Simulation summary

Task: estimate the r2SCAN+rVV10 result for Ho3GaTe2 [#71] (remark: 4f moments left out).
Answer: net moment 0.0 μB/atom

Task: estimate the r2SCANh result for Sn7SiO8(SO4)8 [#2].
Answer: net moment 0.0 μB/atom